Calculated properties

PBE0@PBE run on NaAlSSe (R3m), (11-20) surface, 5.4 Å film finished: electron affinity = 2.17 eV
LDA run on YScN2 (P4/mmm), (110) surface, 11.8 Å film finished: electron affinity = 3.52 eV
r2SCAN run on Mg3P2 (11-20) (P-3m1), 12.4 Å thick layer finished: electron affinity = 3.03 eV
HSE06@PBE run on BaCdSbF (100) (P4/nmm), 4.6 Å thick layer finished: electron affinity = 2.81 eV
r²SCAN+rVV10 run on 3R-WS2 (R3m), sheet, 2 layers (remark: doubtful) finished: electron affinity = 3.89 eV
WC run on Na4SnS4 (001) (P-421c), 10.5 Å thick layer finished: electron affinity = 3.64 eV
PBE+D3 run on θ-Al2O3 (C2/m), (100) surface, 5.8 Å film finished: electron affinity = 2.66 eV; vs experimental value: Al2O3 (phase not stated): electron affinity = 1.92 eV
PBEsol run on scheelite-type PbWO4 (001) (I41/a), 6.0 Å thick layer finished: electron affinity = 3.48 eV
PBE+D3(BJ) run on SnSSe (Cm), sheet, 1 layer (remark: doubtful) finished: electron affinity = 5.23 eV
PBEsol run on ScInAl2N4 (110) (Imma), 8.7 Å thick layer finished: electron affinity = 2.94 eV
SCAN run on wurtzite AlN (11-20) (P63mc), 9.4 Å thick layer finished: electron affinity = 2.59 eV; vs experimental value: AlN (wurtzite, P63mc): electron affinity = 1.9 eV (298 K)
PBE run on HfSn2Se6 (C2/m), sheet, 1 layer finished: electron affinity = 5.57 eV
HSE03 run on GeBi2Te4 (R-3m), 2D form, layer count 1 finished: electron affinity = 4.18 eV
PBE run on InCu3O2 (R-3m), (0001) surface, 13.1 Å film finished: electron affinity = 3.88 eV
PBE run on Al4P2AsSb (Cm), (010) surface, 6.1 Å film finished: electron affinity = 5.04 eV
LDA run on fluorite CdF2 (110), 9.5 Å thick layer finished: electron affinity = 5.12 eV; vs experimental value: CdF2 (fluorite, Fm-3m): electron affinity = 4 eV (single crystal, photoemission yield)
revPBE run on Ta2O5 (Cmmm), (010) surface, 13.0 Å film finished: electron affinity = 4.41 eV; vs experimental value: Ta2O5 (phase not stated): electron affinity = 3.3 eV
PBE run on CdZrCSe (11-20) (P3m1), 8.0 Å thick layer finished: electron affinity = 3.74 eV
PBE run on Ge3C (P3m1), (11-20) surface, 7.1 Å film finished: electron affinity = 4.30 eV
PBE+D3(BJ) run on BiSbSe3 (R3m), sheet, 3 layers (remark: doubtful) finished: electron affinity = 4.98 eV
HSE06@PBE run on MgPbO2 (P4mm), 2D form, 4-layer-thick film (remark: doubtful) finished: electron affinity = 2.52 eV
HSE06@PBE run on Li3N (10-10) (P6/mmm), 18.8 Å thick layer (remark: doubtful: the cell may not be fully relaxed) finished: electron affinity = 1.72 eV
rSCAN run on ordered In0.5Al0.5Sb (11-20) (P3m1), 4.5 Å thick layer finished: electron affinity = 3.78 eV
PBEsol run on GaN, slab cut parallel to the (10-10) plane, around 11 angstroms thick, outermost gallium swapped out for aluminum finished: electron affinity = 3.87 eV
LDA run on BiSb3Te6, sheet finished: electron affinity = 4.49 eV
PBE run on Bi2Sb2SeSTe4, 2D form finished: electron affinity = 4.45 eV
revTPSS run on Sn2SSe (Pmc21), sheet, 3 layers (remark: doubtful) finished: electron affinity = 3.42 eV
LDA run on 2H-SnS2 (P-3m1), 2D form, 2-layer-thick film finished: electron affinity = 5.53 eV; vs experimental value: SnS2 (P-3m1): electron affinity = 4.2 eV
PBE run on AlBN2 (Pmc21), (010) surface, 15.1 Å film finished: electron affinity = 3.10 eV
HSE06@PBE run on ordered Hf0.5Zr0.5O2 (100) (I-4m2), 4.0 Å thick layer finished: electron affinity = 2.37 eV
PBE run on α-NaS (P-62m), (10-10) surface, 11.1 Å film finished: electron affinity = 3.44 eV
r2SCAN run on ordered PbS0.5Se0.5 (110) (P4/mmm), 6.0 Å thick layer finished: electron affinity = 2.70 eV